First-principles data

When CH<sub>3</sub>C(CH)CH<sub>3</sub>* → CH<sub>3</sub>C(C)CH<sub>3</sub>* + H* on Ir(111) is calculated with optB88-vdW//rev-vdW-DF2 (remark: the same calculation in rev-vdW-DF2 missed its lab check), the activation barrier from the adsorbed reactant is 0.10 eV.

We ran r2SCAN+rVV10 on an In atom (in CH4InO; bonded to O and C, and to 2 O of the surface) of the adsorbed product of the step O-InMe2* + H2O → O-InMe(OH)* + CH4 (earlier: InMe3 binds at O-H and loses Me as CH4) on α-cristobalite SiO2(101) with 4.9 single silanols per nm² (coverage 0.61 per nm²) (remark: the product may have lower forms) and found that its bond length In-O is 2.02 Å, its bond length In-C is 2.13 Å, its shortest bond length In-O (to the surface) is 2.01 Å, its longest bond length In-O (to the surface) is 2.34 Å and its height above the adsorbate-free surface's top heavy atom is 1.1 Å.

When the product adduct in the gas-phase ligand-exchange reaction of MoCl<sub>4</sub> with AlH(CH<sub>3</sub>)<sub>2</sub> to give MoHCl<sub>3</sub> and Al(CH<sub>3</sub>)<sub>2</sub>Cl (triplet) is calculated with r2SCAN-D4//ωB97X-D3(BJ) (remark: not checked against measurements), the enthalpy at 298 K relative to the separated reactants is -138.2 kJ/mol.

We ran scalar-relativistic r2SCAN on an isolated neutral Mn–Pd atom pair (lowest electronic state found, the interaction energy over the bare nuclei's repulsion) (remark: not checked against measurements) and found that its screening function (1.2 Å apart) is 0.00320, its screening function (1.3 Å apart) is 0.00217, its screening function (1.4 Å apart) is 0.00144, its screening function (1.5 Å apart) is 0.000881, its screening function (1.6 Å apart) is 0.000487 and its screening function (1.8 Å apart) is 2.89e-06.

When the reaction Ru(EtCp)(dmpd)* → Ru(EtCp)* + dmpd* on Ru(0001) precovered with 5.0 H per nm² (1.59 nm² cell, dmpd: 2,4-dimethylpentadienyl) is calculated with r2SCAN+rVV10//rev-vdW-DF2 (remark: the same calculation in rev-vdW-DF2 missed its lab check on clean surfaces' barriers; the search may have missed a lower arrangement of the layer; any barrier to entering the layer is left out; DFT didn't follow the whole path), the energy of the transition state relative to the gas-phase reactant is -1.16 eV.

When a Rh interstitial in RhSi (rhodium silicide) (No. 62) is calculated with PBEsol + transition-state theory with r2SCAN vibrations (remark: the same calculation in r2SCAN missed its lab check on diffusion in compounds; a lower path may exist), the log10 of the defect's own diffusion coefficient in cm²/s at 300 °C (along a) is -18.3.

When an isolated neutral Mg–Os atom pair (lowest electronic state found, head-on collision, by centre-of-mass energy) is calculated with scalar-relativistic ωB97M-V (remark: not checked against measurements; lacks spin-orbit coupling, which matters here), the distance of closest approach (at 1 eV) is 2.044 Å, the distance of closest approach (at 3 eV) is 1.850 Å, the distance of closest approach (at 10 eV) is 1.573 Å, the distance of closest approach (at 30 eV) is 1.294 Å and the distance of closest approach (at 100 eV) is 1.016 Å.

We ran r2SCAN on a Ga atom (bonded to 4 O at 1.83 to 1.95 Å) in amorphous indium gallium zinc oxide with an atomic ratio of In:Ga:Zn = 1:4:1 (defect-free, quenched sample 2) (remark: such values missed their lab check; a learned potential made the glass; the sign means little, as η is near 1) and found that its quadrupole coupling C_Q of ⁷¹Ga is 17.4 MHz and its field-gradient asymmetry η is 0.91.

When wz-AlN:Zn,Si with 8.33% Zn and 8.33% Si as percentages of all cation sites ((0001) film at +1% biaxial strain, one quasi-random Al40Zn4Si4N48 cell, uniform polarization reversal through the layered hexagonal structure) is calculated with PBEsol (remark: not checked against measurements), the switching barrier is 345.0 meV per formula unit, the energy of the reversed state relative to the start, with the dopants left in place is 0.6 meV per formula unit and the spontaneous polarization (half the charge switched along c) is 130.7 μC/cm².

When an O atom (bonded to 2 In, 1 Ga and 1 Zn; 3.96 Å from the defect) at an O vacancy holding two H (charge 0; as two H on metals; the missing O was bonded to 3 In; nearest metals In at 1.9 Å, In at 2.2 Å, In at 2.3 Å, Zn at 2.9 Å and Zn at 3.2 Å) in amorphous In-Ga-Zn oxide (In:Ga:Zn = 4:2:3) is calculated with HSE06 on r2SCAN geometries (remark: such values missed their lab check; a learned potential made the glass), the quadrupole coupling C_Q of ¹⁷O is 2.51 MHz.

When B migration by the vacancy mechanism in fluorite-type CoSi2 (Fm-3m) (path: the lowest for long-range travel, on Si's site, paired with a vacancy of Si) is calculated with r2SCAN (remark: a rival form or path lies close; not checked against measurements), the migration volume (positive if pressure raises the barrier) is 2.7 Å³, the slope of the migration barrier with tensile biaxial strain in the (001) plane (minimum over orientations) is -109 meV/%, the slope of the migration barrier with tensile biaxial strain in the (001) plane (maximum over orientations) is 17 meV/%, the slope of the migration barrier with tensile strain under uniaxial stress along [100] (minimum over orientations) is -36 meV/% and the slope of the migration barrier with tensile strain under uniaxial stress along [100] (maximum over orientations) is 43 meV/%.

We ran r2SCAN-D4//ωB97X-D3(BJ) on the gas-phase oxidative addition CoCp(CO) + CH3CH2I → Co(C2H5)CpI(CO) (remark: the same calculation in ωB97M-V missed its lab check on activation energies; spin-contaminated; backside and radical paths weren't searched) and found that its activation enthalpy at 298 K (from separated reactants, singlet path) is 27.0 kJ/mol.

When an O atom (in Cl2MoO2; bonded to Mo, and to Ga of the surface) of reacted MoO2Cl2 (split into ClMoO2 (on Ga and N) and Cl (on Ga)) on bare GaN(10-10) surface (coverage 1.01 per nm²) is calculated with HSE06 ΔSCF on r2SCAN+rVV10 geometries (remark: not checked against measurements; other products may be lower; less sure, as electrons probably drifted into a level that the hole pulls down), the core-level O 1s binding-energy shift (relative to O bonded to Mo in gaseous MoO2Cl2) is -2.24 eV.

We ran transition-state theory on HSE06-D3(BJ)//r2SCAN+rVV10 with a ωB97M-V cluster correction on the etch step (*C)3SiH + HF(g) + H2O(g) → (*C)3SiF + H2(g) + H2O(g) (HF replacing H, with H2O as the proton's relay) on 4H-SiC(0001):H (1 H per top Si) (0.98 nm² cell) (remark: r2SCAN+rVV10 missed its lab check on barriers; on the hexagonally stacked one of this polytype's two terraces) and found that its log10 of the rate constant of crossing the barrier in s⁻¹ (from the adsorbed state, 25 °C) is -15.3, its log10 of the rate constant of crossing the barrier in s⁻¹ (from the adsorbed state, 250 °C) is -4.5 and its log10 of the rate constant of crossing the barrier in s⁻¹ (from the adsorbed state, 600 °C) is 1.2.

We ran HSE06 ΔSCF on r2SCAN+rVV10 geometries on a C atom (bonded to 2 H and 2 C; one of 2 alike) of intact adsorbed Ru(EtCp)2 on bare monoclinic-phase ZrO<sub>2</sub> (-111) substrate (coverage 0.75 per nm²) (remark: its lab check passed, but had no case like this) and found that its core-level C 1s binding energy (from the vacuum level of the adsorbate-free surface, calibrated to one measured line) is 290.50 eV.

When an N vacancy near the interface of Al2O3 on Al0.25Ga0.75N(0001) (1.5 Å into the Al0.25Ga0.75N from interface 1, the Ga face, (0001), of Al0.25Ga0.75N against Al2O3, total charge +2, reaction: H in the N vacancy → the vacancy + H on a nearby anion) is calculated with r2SCAN + transition-state theory with a kT/h prefactor (remark: one path at one site in one model; the products have a lower arrangement; not checked against measurements), the log10 of the zero-point-corrected reverse rate per second (at 125 °C) is 5.1 and the log10 of the zero-point-corrected reverse rate per second (at 400 °C) is 8.5.

We ran rev-vdW-DF2//r2SCAN+rVV10 on the reaction Mo(CO)4* + CO(g) → Mo(CO)5* at the added Mo atom (originally bonded to 4 Mo) on Mo(110) with an adatom (1.75 nm² cell) (remark: not checked against measurements; a ligand lies nearer to the terrace than to the adatom; a state may be metastable) and found that its reaction energy of the ligand's uptake is -2.20 eV.

We ran r2SCAN+rVV10 on a single layer of MoS<sub>2</sub> in which 2.9 sulfur atoms per nm² have each been exchanged for 2 O (1.40 nm² cell) (remark: a rebuilt layer, which a real surface needn't reach; this coverage is unstable against its neighbours, or a lower structure was missed) and found that its mean Bader charge before the modification (surface S bonded to 3 O of the added atoms) is -0.66 e and its mean Bader charge after the modification (surface S bonded to 3 O of the added atoms) is 2.50 e.

We ran r2SCAN on Ti<sub>2</sub>InC MAX phase (remark: not checked against measurements) and found that its product ρλ of resistivity and mean free path (constant mean free path, along a) is 14.5 ×10⁻¹⁶ Ω m², its product ρλ of resistivity and mean free path (constant mean free path, along c) is 76.9 ×10⁻¹⁶ Ω m² and its product ρλ of resistivity and mean free path (constant mean free path, averaged over directions) is 19.8 ×10⁻¹⁶ Ω m².

We ran HISS on a Zn-for-La substitution in hexagonal lanthanum oxide (No. 164) (net spin 0 μB at charge -1 and 1 μB at charge -2) (remark: one charge is never the lowest (negative U); such values missed their lab check) and found that its vertical photoionization energy (electron release from charge -2) is 1.99 eV.

When an O atom (bonded to 2 Ga and 1 Zn; 3.15 Å from the defect) at an O vacancy holding one H (charge +1; as H on metal; the missing O was bonded to 3 Ga; nearest metals Ga at 1.7 Å, Ga at 2.0 Å, Ga at 2.2 Å, Ga at 3.5 Å and Ga at 3.5 Å) in amorphous indium gallium zinc oxide with an atomic ratio of In:Ga:Zn = 1:3:2 is calculated with r2SCAN (remark: such values missed their lab check; a learned potential made the glass), the quadrupole coupling C_Q of ¹⁷O is 5.53 MHz and the field-gradient asymmetry η is 0.30.

We ran transition-state theory on ωB97M-V on the gas-phase reaction Se(NEt2)2 + NH3 → Se(NH2)(NEt2) + HNEt2 (remark: not checked against measurements; the barrier from the reactants' complex may be much higher) and found that its log10 of the rate per molecule in s⁻¹ under 100 Pa of the co-reactant (200 °C) is -13.7, its log10 of the rate per molecule in s⁻¹ under 100 Pa of the co-reactant (300 °C) is -11.0 and its log10 of the rate per molecule in s⁻¹ under 100 Pa of the co-reactant (400 °C) is -9.0.

When La<sub>2</sub>Ni<sub>3</sub> (No. 64) (r2SCAN structure, axes a < c < b) is calculated with r2SCAN + Boltzmann transport with a constant mean free path (remark: not checked against measurements), the transverse orbital magnetoresistance Δρ/ρ (averaged over three axes, with field times mean free path at 100 T nm) is 2.2 %, the transverse orbital magnetoresistance Δρ/ρ (averaged over three axes, with field times mean free path at 1000 T nm) is 58 %, the longitudinal orbital magnetoresistance Δρ/ρ (averaged over three axes, with field times mean free path at 100 T nm) is 0.96 % and the longitudinal orbital magnetoresistance Δρ/ρ (averaged over three axes, with field times mean free path at 1000 T nm) is 18 %.

We ran PBE0-D3(BJ)//ωB97X-D3(BJ) on Cl⁻ formation via the gas-phase ion-pair process BCl + e → Cl⁻ + B⁺ + e (remark: not checked against measurements) and found that its thermochemical threshold energy at 0 K is 10.37 eV.

When MoO<sub>2</sub>Cl<sub>2</sub> adsorbed on bare wurtzite-phase ZnO(10-10) (coverage 0.75 per nm², intact) is calculated with ωB97M-V//r2SCAN+rVV10 (remark: not checked against measurements; partly dissociated, with a bond stretched by over 18%; at best metastable, as a reacted form is lower in r2SCAN+rVV10), the adsorption energy (negative if bound) is -2.78 eV.

When the second transition state in the aqueous cleavage of the Ge-O bond of Ge(OH)3-OSi(OH)3 (a cluster model of SiGe's oxide) by HCl (3 further explicit waters, etchant at 1 mol/L, its parts already together, associative path; at this point: H transfer) is calculated with ωB97M-V/SMD//B3LYP-D4, the Ge-O Wiberg bond order (bond to the leaving group) is 0.42, the intrinsic atomic orbital charge on the central Ge is 1.61 e and the intrinsic atomic orbital charge on the leaving O is -0.90 e.

When the removal of one surface atom as SiBr(g) on (2×1)-reconstructed Si(100) with one H on every dimer atom after H→Br exchange of 5.1 per nm² (1.18 nm² cell) is calculated with HSE06//r2SCAN+rVV10 (remark: not checked against measurements; an upper bound), the removal energy (at the easiest site found, with any ligands taken from the surface) is 5.96 eV.

When the elementary step cyclo[C(O)CH<sub>2</sub>CHCHCHCHCHCH]* → cyclo[C(O)CHCHCHCHCHCHCH]* + H* on the Cu(111) surface is calculated with optB88-vdW//rev-vdW-DF2 (remark: not checked against measurements), the reaction energy (each species adsorbed separately) is 0.24 eV.

When w-ZnO:Mg with Mg at 8.33% of cation sites (stress-free, one quasi-random Zn44Mg4O48 cell) is calculated with HSE06 on r2SCAN+rVV10 geometries (remark: this method missed its lab check), the calculated band gap (counting any defect levels) is 2.8 eV.

When the dissociative (e,2e) reaction of gas-phase HfOCl<sub>2</sub> leading to neutral HfOCl and the Cl⁺ ion is calculated with B2GP-PLYP-D3(BJ)//ωB97X-D3(BJ) (remark: not checked against measurements), the thermochemical threshold energy at 0 K is 17.82 eV.

We ran HSE06 on an Al-for-Hf substitution in HfO<sub>2</sub> (hafnium oxide) (No. 29) (with the pure elements as reservoirs) (remark: a hybrid suits this metal reservoir poorly; not checked against measurements) and found that its formation energy with Fermi level in mid gap is 3.36 eV, its most stable charge with Fermi level in mid gap is -1 e, its formation energy with Fermi level at valence band top (charge +1) is 3.83 eV and its formation energy with Fermi level at valence band top (charge -1) is 6.40 eV.

When Si solute at the Σ7(321)[-111] STGB of fcc Rh (substituting on the most open Rh site, one solute atom per 0.81 nm²) is calculated with r2SCAN (remark: this method missed its lab check), the segregation energy from a substitutional site in bulk Rh (negative if bound) is -0.35 eV.